Calculations on Mg2ZnO3 [I4/mmm] (+1.5% biaxial strain in the (001) plane) with PBE+D3(BJ) yield a hole conductivity effective mass (directional harmonic mean) of 0.887 m_0, an energy relative to the unstrained structure of 3.666 meV/atom and an avg. in-plane stress (+ = tension) of 4.195 GPa.
With PBEsol, we obtain for BN [F-43m] (-2% biaxial strain in the (001) plane) a hole conductivity effective mass (directional harmonic mean) of 0.514 m_0, a Voigt–Reuss–Hill shear modulus of 410.5 GPa, a Young's modulus E in the Hill approximation of 935.1 GPa, an energy relative to the unstrained structure of 13.69 meV/atom and an avg. in-plane stress (+ = tension) of -19.18 GPa. Experimentally, unstrained BN (cubic, F-43m) has a shear modulus of 409 GPa (isotropic average) and a Young's modulus of 850 GPa (ceramic, 298 K).
Calculations on tetragonal AlBAs2 [P-4m2] (under biaxial strain of -1% in the (001) plane) with PBEsol yield a hole conductivity effective mass (directional harmonic mean) of 0.219 m_0, a Voigt–Reuss–Hill shear modulus of 62.52 GPa, a Young's modulus E in the Hill approximation of 155.4 GPa, an elastic tensor component C11 of 198.2 GPa and an elastic tensor component C12 of 28.55 GPa.
With PBE, we obtain for cubic cadmium lead fluoride (CdPb3F8) [Pm-3m] a hole conductivity effective mass (directional harmonic mean) of 2.444 m_0, a Voigt–Reuss–Hill shear modulus of 21.54 GPa, a Young's modulus E in the Hill approximation of 58.81 GPa, a maximum phonon frequency at Γ (simulation cell) of 331.4 1/cm, an energy relative to the composition-weighted average of PbF2 and CdF2 in their Fm-3m forms of 11.07 meV/atom and a ν_VRH of 0.365.
With PBEsol+U, we obtain for B4 zinc monoxide a hole conductivity effective mass (directional harmonic mean) of 0.494 m_0. Measurements on ZnO (P63mc) find a hole mass of 0.59 m_e (wurtzite, single value).
With AM05, we obtain for chalcopyrite-type LiPN2 (uniaxial strain ∥ [100]: -1%) (remark: doubtful) a hole conductivity effective mass (directional harmonic mean) of 1.264 m_0.
Calculations on famatinite-type Ga0.75Al0.25As with GLLB-SC yield a hole conductivity effective mass (directional harmonic mean) of 0.159 m_0.
With PBEsol+SOC, we obtain for rhombohedral ZrSiC2 [R3m] (uniaxial strain ∥ [0001]: +1.5%) a hole conductivity effective mass (directional harmonic mean) of 0.720 m_0.
Calculations on tetragonal yttrium gallium nitride (YGaN2) [P-4m2] with PBE yield a hole conductivity effective mass (directional harmonic mean) of 1.402 m_0.
With GLLB-SC, we obtain for trigonal ordered Ga0.5Al0.5N [P3m1] (in the unit cell of InAlN2) a hole conductivity effective mass (directional harmonic mean) of 0.614 m_0.
With PBEsol, we obtain for tetragonal ordered Cd0.5Zn0.5Se [P-4m2] a hole conductivity effective mass (directional harmonic mean) of 0.167 m_0, a Voigt–Reuss–Hill shear modulus of 20.69 GPa, a Young's modulus E in the Hill approximation of 55.53 GPa, an elastic tensor component C11 of 91.34 GPa and an elastic tensor component C12 of 32.01 GPa.
Calculations on tetragonal ordered Sc0.75Al0.25N [I4/mmm] (under biaxial strain of +0.5% in the (001) plane) with PBEsol (remark: doubtful: the gap is so narrow that the bands may be inverted) yield a hole conductivity effective mass (directional harmonic mean) of 0.330 m_0.
Calculations on rock-salt barium monosulfide [Fm-3m] (under biaxial strain of -0.5% in the (001) plane) with r2SCAN+D3(BJ) yield a hole conductivity effective mass (directional harmonic mean) of 0.586 m_0, an energy relative to the unstrained structure of 0.796 meV/atom and an avg. in-plane stress (+ = tension) of -0.608 GPa.
Calculations on trigonal SrAlGeH [P3m1] ((0001)-plane biaxial strain: +2%, cell clamped out of plane) with GLLB-SC yield a hole conductivity effective mass (directional harmonic mean) of 0.878 m_0.
Calculations on zinc-blende aluminum monophosphide [F-43m] (uniaxial strain ∥ [001]: +2.4%, transverse dimensions constant) with PBEsol yield a hole conductivity effective mass (directional harmonic mean) of 0.336 m_0, an energy relative to the unstrained structure of 4.627 meV/atom and an axial stress under uniaxial loading (tensile positive) of 3.029 GPa.
Calculations on zinc-blende indium monophosphide with PBE yield a hole conductivity effective mass (directional harmonic mean) of 0.095 m_0. When it is measured, the hole mass is 0.64 m_e (weighted average).
With PBEsol, we obtain for delafossite silver indium oxide ((0001)-plane biaxial strain: +1%, cell clamped out of plane) (remark: doubtful: the gap is so narrow that the bands may be inverted) a hole conductivity effective mass (directional harmonic mean) of 0.893 m_0.
With PBEsol, we obtain for trigonal indium gallium aluminum phosphide (InGaAlP3) [P3m1] a hole conductivity effective mass (directional harmonic mean) of 0.236 m_0.
Calculations on wurtzite Si0.5Ge0.5 [P63mc] ((0001)-plane biaxial strain: -2.4%, cell clamped out of plane) with PBE yield a hole conductivity effective mass (directional harmonic mean) of 0.194 m_0.
Calculations on trigonal beryllium aluminum carbide (BeAl2C2) [P-3m1] with r2SCAN yield a hole conductivity effective mass (directional harmonic mean) of 0.498 m_0.
Calculations on cubic dirubidium telluride with WC (remark: doubtful) yield a hole conductivity effective mass (directional harmonic mean) of 2.211 m_0.
With r2SCAN, we obtain for zinc-blende cadmium monosulfide a hole conductivity effective mass (directional harmonic mean) of 0.346 m_0. In experiments on CdS (phase not stated), the hole mass is 0.8 m_e (weighted average).
With r2SCAN, we obtain for half-Heusler ScNiSb [F-43m] (at 7.5 GPa) a hole conductivity effective mass (directional harmonic mean) of 0.337 m_0.
With r2SCAN, we obtain for tetragonal scandium aluminum nitride (ScAl2N3) [I-4m2] (remark: doubtful) a hole conductivity effective mass (directional harmonic mean) of 1.766 m_0.
With PBE, we obtain for Na4I3Cl [Pm-3m] a hole conductivity effective mass (directional harmonic mean) of 0.875 m_0, a Voigt–Reuss–Hill shear modulus of 9.36 GPa, a Young's modulus E in the Hill approximation of 23.71 GPa, a maximum phonon frequency at Γ (simulation cell) of 151.8 1/cm, a ν_VRH of 0.267 and a polycrystalline longitudinal sound velocity of 2.996 km/s.
Calculations on rock-salt barium monotelluride (under biaxial strain of +2% in the (001) plane) with r2SCAN yield a hole conductivity effective mass (directional harmonic mean) of 0.445 m_0, an energy relative to the unstrained structure of 7.846 meV/atom and an avg. in-plane stress (+ = tension) of 1.397 GPa.
Calculations on MgGeN2 [R-3m] (-1.5% biaxial strain in the (0001) plane) with GLLB-SC yield a hole conductivity effective mass (directional harmonic mean) of 0.746 m_0.
Calculations on BAlP2 [P3m1] with mBJ yield a hole conductivity effective mass (directional harmonic mean) of 0.452 m_0.
Calculations on vacancy-ordered double perovskite rubidium hexachlorotitanate(IV) with r2SCAN (remark: doubtful) yield a hole conductivity effective mass (directional harmonic mean) of 1.585 m_0.
Calculations on trigonal yttrium aluminum nitride (YAlN2) [P3m1] with PBE yield a hole conductivity effective mass (directional harmonic mean) of 1.891 m_0.
Calculations on tetragonal PbHCl [P4/nmm] with PBE yield a hole conductivity effective mass (directional harmonic mean) of 0.414 m_0.
With PBEsol, we obtain for cubic potassium calcium trifluoride (remark: doubtful) a hole conductivity effective mass (directional harmonic mean) of 3.597 m_0.